Relaxed structures from a DFT study of interstitial Cl at the perfect screw dislocation in Si (Fd-3m)

They can include metastable forms and reference structures, such as a clean host or a free molecule. Learned potentials proposed many of the starting structures, and made any amorphous part.

The defect in the dipole's cell (ClSi576, charge -1), relaxed in r2SCAN:
577
Lattice="20.3435 -18.8596 1.9249 19.8426 18.8596 -1.9245 0 0 15.3992" pbc="T T T"
Si 28.887 9.819 -0.942
Si 13.283 8.966 -0.693
Si 26.652 9.077 -0.721
Si 13.276 6.611 -0.625
Si 15.504 9.766 -0.556
Si 24.412 13.011 -0.572
Si 17.759 5.874 -0.46
Si 24.433 5.926 -0.518
Si 19.972 9.038 -0.492
Si 22.192 9.845 -0.53
Si 15.508 12.122 -0.531
Si 22.19 12.203 -0.486
Si 17.725 12.929 -0.453
Si 19.977 6.682 -0.445
Si 17.785 3.521 -0.316
Si 17.708 15.283 -0.328
Si 19.918 16.102 -0.302
Si 32.676 2.461 -0.169
Si 19.857 18.453 -0.055
Si 15.732 0.363 -0.025
Si 39.072 0.382 -0.006
Si 13.567 -0.452 0.052
Si 5.597 0.445 0.079
Si 28.787 0.527 0.295
Si 34.691 3.499 0.306
Si 24.644 -3.509 0.394
Si 13.504 -2.811 0.364
Si 5.486 2.789 0.359
Si 26.868 -2.704 0.535
Si 11.318 -3.698 0.65
Si 7.717 3.511 0.61
Si 11.305 -6.017 0.725
Si 7.709 5.886 0.704
Si 29.144 -6.668 0.835
Si 29.995 6.659 0.857
Si 30.019 9.027 0.934
Si 9.924 6.654 1.05
Si 9.924 9.018 0.968
Si 9.054 -6.682 1.054
Si 31.36 -5.899 1.175
Si 27.745 6.008 1.196
Si 12.16 9.763 1.187
Si 25.542 9.853 1.249
Si 31.352 -3.522 1.266
Si 12.201 2.68 1.35
Si 27.765 3.692 1.28
Si 14.406 5.845 1.345
Si 25.544 12.217 1.305
Si 6.766 -2.66 1.378
Si 16.63 6.642 1.439
Si 23.317 6.708 1.415
Si 16.627 8.997 1.385
Si 23.316 9.065 1.378
Si 18.846 9.803 1.43
Si 14.382 12.911 1.375
Si 4.549 -3.485 1.498
Si 33.585 -2.799 1.501
Si 25.572 2.788 1.548
Si 14.421 3.487 1.494
Si 21.099 5.901 1.487
Si 18.842 12.158 1.466
Si 21.059 12.967 1.46
Si 10.284 -0.548 1.605
Cl 31.337 2.327 1.589
Si 18.909 2.732 1.641
Si 21.119 3.545 1.623
Si 21.034 15.32 1.595
Si 33.486 -0.447 1.779
Si 25.504 0.428 1.844
Si 23.336 -0.384 1.921
Si 35.712 0.345 1.885
Si 2.202 0.418 1.901
Si 12.402 0.356 1.886
Si 18.986 0.383 1.908
Si 16.779 -0.433 1.957
Si 6.676 -0.336 2.027
Si 19.16 -16.126 2.173
Si 21.37 -15.305 2.2
Si 21.279 -3.541 2.211
Si 16.831 -2.786 2.19
Si 21.346 -12.95 2.333
Si 19.089 -6.699 2.341
Si 14.618 -3.589 2.295
Si 23.49 -2.727 2.256
Si 35.643 2.682 2.263
Si 4.361 3.577 2.284
Si 16.889 -12.213 2.374
Si 23.565 -12.146 2.409
Si 16.877 -9.855 2.426
Si 23.565 -9.789 2.441
Si 19.099 -9.054 2.383
Si 14.631 -5.944 2.424
Si 21.308 -5.894 2.351
Si 14.66 -13.009 2.453
Si 25.791 -6.628 2.513
Si 10.154 -2.77 2.518
Si 12.41 -9.09 2.628
Si 25.786 -8.983 2.577
Si 12.415 -6.74 2.637
Si 28.039 -3.49 2.582
Si 28.027 -5.86 2.701
Si 8.814 2.868 2.656
Si 31.12 5.993 2.779
Si 8.71 0.562 2.932
Si 28.775 0.58 2.852
Si 28.887 9.833 2.913
Si 7.932 -5.861 3.04
Si 11.058 5.851 3.042
Si 32.508 -6.744 3.098
Si 7.946 -3.493 3.157
Si 30.248 -2.759 3.214
Si 11.062 3.485 3.186
Si 30.856 3.739 3.236
Si 13.282 6.636 3.229
Si 26.645 6.726 3.18
Si 13.277 8.998 3.16
Si 26.655 9.082 3.157
Si 28.683 2.891 3.273
Si 24.426 5.932 3.342
Si 15.504 9.778 3.29
Si 22.191 9.838 3.315
Si 15.502 12.134 3.311
Si 24.41 13 3.265
Si 34.717 -3.592 3.42
Si 17.754 5.864 3.386
Si 19.973 6.675 3.4
Si 19.971 9.03 3.353
Si 22.19 12.194 3.358
Si 17.721 12.937 3.395
Si 36.931 -2.79 3.533
Si 3.4 -2.717 3.477
Si 15.56 2.697 3.475
Si 17.776 3.509 3.528
Si 24.444 3.577 3.47
Si 17.702 15.292 3.522
Si 19.912 16.105 3.55
Si 22.235 2.764 3.569
Si 26.749 -0.34 3.733
Si 3.245 -0.377 3.817
Si 36.882 -0.437 3.769
Si 15.605 0.355 3.832
Si 22.289 0.414 3.835
Si 39.087 0.382 3.822
Si 19.838 18.454 3.817
Si 13.379 -0.459 3.932
Si 20.099 -0.404 3.861
Si 5.409 0.44 3.897
Si 32.487 0.367 3.852
Si 22.496 -16.093 4.099
Si 18.021 -15.347 4.134
Si 17.951 -3.57 4.129
Si 20.162 -2.756 4.107
Si 30.369 -0.538 4.145
Si 24.632 -3.49 4.243
Si 13.49 -2.803 4.213
Si 5.472 2.798 4.209
Si 18.003 -12.99 4.28
Si 24.686 -12.929 4.336
Si 20.225 -12.181 4.268
Si 20.219 -9.824 4.31
Si 15.754 -6.724 4.337
Si 22.437 -6.66 4.301
Si 17.973 -5.924 4.26
Si 34.508 3.505 4.256
Si 15.759 -9.081 4.369
Si 22.442 -9.019 4.352
Si 24.66 -5.852 4.395
Si 26.851 -2.668 4.364
Si 13.55 -12.239 4.452
Si 26.909 -12.149 4.507
Si 13.537 -9.882 4.508
Si 26.911 -9.794 4.518
Si 11.258 -3.524 4.464
Si 7.658 3.685 4.495
Si 11.265 -5.899 4.56
Si 32.316 2.667 4.616
Si 7.669 6.004 4.568
Si 29.147 -6.683 4.688
Si 29.139 -9.042 4.763
Si 29.977 6.723 4.778
Si 9.929 9.026 4.818
Si 30 9.072 4.808
Si 9.048 -6.663 4.907
Si 9.921 6.668 4.895
Si 31.399 -6.015 5.008
Si 31.415 -3.693 5.077
Si 27.764 5.918 5.082
Si 12.158 9.777 5.062
Si 25.525 9.879 5.1
Si 6.776 -2.694 5.195
Si 12.212 2.649 5.227
Si 14.406 5.832 5.191
Si 16.629 8.993 5.227
Si 23.308 9.068 5.23
Si 25.529 12.231 5.158
Si 14.388 12.905 5.233
Si 4.556 -3.503 5.332
Si 14.43 3.47 5.347
Si 27.669 3.551 5.274
Si 21.089 5.905 5.337
Si 16.63 6.636 5.286
Si 23.305 6.712 5.269
Si 18.85 9.801 5.276
Si 18.85 12.158 5.309
Si 21.068 12.969 5.305
Si 33.605 -2.817 5.35
Si 25.481 2.784 5.446
Si 21.05 15.325 5.436
Si 8.694 0.535 5.451
Si 18.9 2.734 5.487
Si 21.11 3.551 5.472
Si 33.671 -0.461 5.668
Si 6.576 -0.37 5.73
Si 18.966 0.383 5.734
Si 25.667 0.441 5.681
Si 35.833 0.362 5.746
Si 16.776 -0.435 5.761
Si 23.448 -0.38 5.77
Si 2.2 0.415 5.798
Si 12.302 0.325 5.879
Si 19.164 -16.128 6.017
Si 21.375 -15.313 6.042
Si 16.825 -2.785 6.031
Si 14.615 -3.592 6.139
Si 21.285 -3.534 6.066
Si 23.5 -2.722 6.117
Si 35.68 2.701 6.097
Si 4.358 3.576 6.138
Si 21.351 -12.958 6.181
Si 16.885 -12.208 6.231
Si 19.098 -9.05 6.236
Si 19.092 -6.694 6.195
Si 21.311 -5.889 6.204
Si 14.662 -13.004 6.345
Si 23.57 -12.154 6.258
Si 16.876 -9.852 6.282
Si 23.564 -9.798 6.29
Si 14.631 -5.946 6.266
Si 25.792 -9.016 6.421
Si 12.407 -6.724 6.439
Si 25.786 -6.653 6.357
Si 28.009 -3.5 6.402
Si 8.824 2.756 6.361
Si 12.403 -9.081 6.458
Si 28.011 -5.868 6.542
Si 10.162 -2.879 6.509
Si 31.096 3.516 6.558
Si 31.128 5.883 6.609
Si 30.36 -0.568 6.662
Si 10.268 -0.573 6.783
Si 28.873 9.848 6.78
Si 7.915 -5.857 6.899
Si 30.259 -2.879 6.921
Si 11.041 5.845 6.884
Si 32.505 -6.727 6.992
Si 7.914 -3.493 7.035
Si 11.031 3.478 7.006
Si 26.627 6.752 7.002
Si 13.284 8.964 7.003
Si 26.642 9.096 6.991
Si 28.884 2.765 7.133
Si 13.278 6.609 7.072
Si 15.508 9.758 7.135
Si 24.413 13.012 7.127
Si 17.759 5.875 7.24
Si 24.417 5.936 7.192
Si 19.972 9.038 7.207
Si 22.192 9.846 7.17
Si 15.516 12.11 7.152
Si 22.19 12.204 7.213
Si 17.73 12.926 7.241
Si 34.722 -3.602 7.271
Si 3.423 -2.719 7.316
Si 15.577 2.706 7.335
Si 19.976 6.682 7.256
Si 36.93 -2.788 7.391
Si 22.199 2.765 7.43
Si 17.787 3.521 7.384
Si 24.394 3.582 7.355
Si 17.719 15.28 7.36
Si 19.928 16.099 7.391
Si 32.404 0.327 7.534
Si 22.278 0.411 7.646
Si 19.872 18.451 7.632
Si 3.38 -0.376 7.67
Si 20.073 -0.406 7.691
Si 26.656 -0.373 7.719
Si 36.882 -0.438 7.658
Si 15.734 0.364 7.675
Si 39.07 0.383 7.693
Si 13.569 -0.451 7.751
Si 5.602 0.444 7.775
Si 22.49 -16.091 7.955
Si 18.046 -15.338 7.977
Si 17.941 -3.565 7.977
Si 20.152 -2.756 7.955
Si 28.777 0.531 7.999
Si 18.015 -12.985 8.127
Si 20.232 -12.178 8.114
Si 17.966 -5.921 8.11
Si 24.641 -3.508 8.096
Si 13.505 -2.809 8.064
Si 5.491 2.788 8.053
Si 34.527 3.476 8.077
Si 24.688 -12.929 8.194
Si 20.222 -9.823 8.158
Si 15.751 -9.078 8.222
Si 22.443 -9.02 8.199
Si 15.746 -6.722 8.189
Si 22.436 -6.664 8.15
Si 24.659 -5.865 8.242
Si 26.863 -2.699 8.237
Si 13.521 -12.216 8.306
Si 11.318 -3.694 8.349
Si 32.316 2.638 8.261
Si 7.72 3.51 8.307
Si 26.904 -12.131 8.404
Si 13.521 -9.855 8.361
Si 26.908 -9.78 8.395
Si 11.305 -6.013 8.426
Si 7.709 5.884 8.402
Si 29.145 -6.672 8.532
Si 29.143 -9.036 8.614
Si 30.002 6.695 8.587
Si 30.014 9.051 8.646
Si 9.924 6.651 8.748
Si 9.925 9.014 8.666
Si 9.048 -6.66 8.761
Si 31.361 -5.907 8.872
Si 27.754 6.013 8.899
Si 12.161 9.756 8.884
Si 31.36 -3.532 8.958
Si 12.201 2.681 9.05
Si 27.73 3.693 8.994
Si 14.406 5.846 9.045
Si 25.535 9.864 8.96
Si 25.541 12.226 9.011
Si 6.766 -2.661 9.076
Si 16.629 6.643 9.139
Si 23.31 6.715 9.125
Si 16.627 8.998 9.084
Si 23.31 9.071 9.084
Si 18.846 9.804 9.13
Si 14.396 12.876 9.061
Si 4.549 -3.485 9.196
Si 33.597 -2.82 9.193
Si 14.422 3.488 9.194
Si 21.094 5.904 9.192
Si 18.843 12.158 9.165
Si 21.06 12.967 9.161
Si 10.284 -0.547 9.304
Si 18.899 2.734 9.349
Si 25.548 2.796 9.259
Si 21.104 3.549 9.339
Si 21.037 15.32 9.295
Si 33.491 -0.476 9.462
Si 23.329 -0.385 9.626
Si 2.213 0.417 9.594
Si 12.403 0.357 9.585
Si 18.983 0.384 9.611
Si 25.493 0.436 9.554
Si 35.712 0.354 9.583
Si 16.778 -0.432 9.659
Si 6.676 -0.336 9.726
Si 19.167 -16.125 9.868
Si 21.375 -15.305 9.894
Si 21.277 -3.542 9.912
Si 16.831 -2.784 9.891
Si 35.675 2.698 9.937
Si 21.349 -12.951 10.031
Si 19.088 -6.7 10.041
Si 14.619 -3.587 9.995
Si 23.488 -2.727 9.958
Si 4.371 3.577 9.978
Si 16.882 -12.217 10.075
Si 23.566 -12.147 10.108
Si 16.874 -9.859 10.128
Si 23.565 -9.79 10.14
Si 19.096 -9.056 10.083
Si 14.631 -5.941 10.125
Si 21.307 -5.895 10.051
Si 14.659 -13.022 10.171
Si 25.79 -6.631 10.212
Si 10.154 -2.767 10.218
Si 31.144 3.492 10.233
Si 12.409 -9.08 10.333
Si 25.785 -8.986 10.276
Si 12.415 -6.733 10.338
Si 28.038 -3.501 10.277
Si 28.027 -5.868 10.398
Si 8.814 2.868 10.355
Si 31.152 5.855 10.421
Si 28.796 0.56 10.514
Si 8.709 0.562 10.632
Si 28.886 9.842 10.62
Si 7.929 -5.851 10.749
Si 11.057 5.85 10.743
Si 32.511 -6.754 10.793
Si 28.907 2.864 10.813
Si 7.944 -3.486 10.861
Si 30.252 -2.785 10.904
Si 11.061 3.484 10.886
Si 13.281 6.635 10.93
Si 26.654 6.724 10.879
Si 13.277 8.997 10.862
Si 26.657 9.081 10.859
Si 24.432 5.935 11.044
Si 15.505 9.775 10.993
Si 22.187 9.841 11.021
Si 15.503 12.129 11.016
Si 24.407 13.005 10.971
Si 34.748 -3.64 11.084
Si 17.751 5.867 11.09
Si 19.969 6.677 11.105
Si 19.967 9.033 11.057
Si 22.187 12.197 11.063
Si 17.721 12.934 11.097
Si 36.947 -2.8 11.223
Si 3.401 -2.717 11.177
Si 15.556 2.698 11.179
Si 17.77 3.511 11.235
Si 24.445 3.58 11.181
Si 17.705 15.29 11.222
Si 22.236 2.766 11.277
Si 19.915 16.105 11.252
Si 36.915 -0.445 11.439
Si 26.764 -0.343 11.42
Si 3.246 -0.377 11.515
Si 32.508 0.325 11.498
Si 15.604 0.356 11.533
Si 22.287 0.415 11.539
Si 39.114 0.38 11.507
Si 19.842 18.454 11.516
Si 13.379 -0.458 11.633
Si 20.098 -0.404 11.563
Si 5.41 0.44 11.597
Si 22.511 -16.093 11.787
Si 18.046 -15.344 11.823
Si 17.951 -3.569 11.83
Si 20.162 -2.755 11.808
Si 30.383 -0.564 11.808
Si 24.637 -3.49 11.942
Si 13.49 -2.802 11.913
Si 5.472 2.798 11.909
Si 34.545 3.491 11.913
Si 18.011 -12.988 11.974
Si 24.688 -12.93 12.034
Si 20.23 -12.178 11.966
Si 20.222 -9.822 12.009
Si 15.755 -6.724 12.037
Si 22.439 -6.659 12
Si 17.973 -5.924 11.96
Si 32.327 2.661 12.001
Si 13.537 -12.235 12.138
Si 15.757 -9.081 12.069
Si 22.444 -9.017 12.051
Si 24.662 -5.852 12.094
Si 26.858 -2.67 12.059
Si 26.91 -12.151 12.206
Si 13.537 -9.882 12.209
Si 26.91 -9.797 12.217
Si 11.258 -3.521 12.165
Si 7.657 3.685 12.195
Si 11.264 -5.895 12.262
Si 7.668 6.004 12.268
Si 29.146 -6.692 12.386
Si 30.017 6.662 12.41
Si 29.139 -9.049 12.462
Si 9.928 9.026 12.52
Si 30.017 9.025 12.481
Si 9.047 -6.656 12.614
Si 9.92 6.667 12.596
Si 31.399 -6.034 12.706
Si 31.416 -3.717 12.768
Si 27.802 5.891 12.754
Si 12.158 9.775 12.764
Si 25.526 9.876 12.8
Si 6.774 -2.692 12.9
Si 12.209 2.65 12.929
Si 27.81 3.517 12.857
Si 14.404 5.833 12.893
Si 16.626 8.996 12.934
Si 23.309 9.068 12.931
Si 25.53 12.229 12.86
Si 14.387 12.901 12.94
Si 4.553 -3.499 13.037
Si 33.635 -2.909 13.005
Si 14.426 3.471 13.049
Si 21.092 5.905 13.038
Si 16.627 6.638 12.99
Si 23.308 6.711 12.969
Si 18.847 9.803 12.98
Si 18.846 12.16 13.014
Si 21.064 12.971 13.01
Si 25.578 2.785 13.102
Si 21.045 15.328 13.142
Si 33.756 -0.582 13.23
Si 8.692 0.535 13.153
Si 18.902 2.735 13.19
Si 21.114 3.551 13.176
Si 6.573 -0.368 13.433
Si 35.875 0.337 13.417
Si 18.965 0.384 13.435
Si 25.687 0.44 13.367
Si 16.775 -0.435 13.461
Si 23.461 -0.376 13.465
Si 2.203 0.416 13.499
Si 12.3 0.325 13.579
Si 19.207 -16.129 13.69
Si 21.405 -15.31 13.732
Si 16.825 -2.785 13.731
Si 35.768 2.69 13.72
Si 14.614 -3.592 13.839
Si 21.289 -3.531 13.765
Si 23.507 -2.719 13.815
Si 4.358 3.576 13.841
Si 21.357 -12.955 13.878
Si 16.889 -12.209 13.923
Si 19.1 -9.049 13.935
Si 19.094 -6.693 13.894
Si 21.314 -5.887 13.903
Si 14.669 -13.013 14.017
Si 23.574 -12.152 13.957
Si 16.878 -9.852 13.978
Si 23.566 -9.796 13.989
Si 14.631 -5.946 13.965
Si 31.103 3.491 13.965
Si 25.794 -9.016 14.12
Si 12.407 -6.726 14.139
Si 25.788 -6.654 14.056
Si 28.014 -3.506 14.098
Si 8.82 2.756 14.063
Si 12.404 -9.082 14.151
Si 28.014 -5.872 14.24
Si 10.162 -2.879 14.21
Si 30.365 -0.582 14.323
Si 31.153 5.849 14.264
Si 10.267 -0.573 14.484
Si 7.915 -5.857 14.604
Si 30.266 -2.889 14.612
Si 11.04 5.846 14.585
Si 32.503 -6.729 14.696
Si 7.914 -3.493 14.738
Si 11.027 3.478 14.708
Si 26.646 6.728 14.674
Si 28.928 2.748 14.794
Si 34.72 -3.606 14.98
Si 3.418 -2.717 15.021
Si 15.576 2.705 15.034
Si 24.45 3.572 15.019
Si 36.929 -2.795 15.092
Si 32.528 0.132 15.065
Si 22.236 2.764 15.116
Si 22.286 0.411 15.34
Si 3.374 -0.374 15.376
Si 20.079 -0.405 15.388
Si 26.671 -0.383 15.405
Si 36.886 -0.445 15.356
Si 18.109 -15.335 15.642
Si 22.491 -16.091 15.659
Si 17.943 -3.565 15.676
Si 20.155 -2.755 15.653
Si 18.02 -12.983 15.819
Si 20.237 -12.175 15.812
Si 22.438 -6.663 15.85
Si 17.967 -5.921 15.809
Si 24.688 -12.928 15.895
Si 20.225 -9.821 15.857
Si 15.753 -9.079 15.918
Si 22.445 -9.019 15.899
Si 15.747 -6.722 15.887
Si 24.661 -5.865 15.941
Si 13.533 -12.221 15.978
Si 26.904 -12.129 16.105
Si 13.523 -9.858 16.053
Si 26.908 -9.778 16.095
Si 29.144 -9.033 16.316
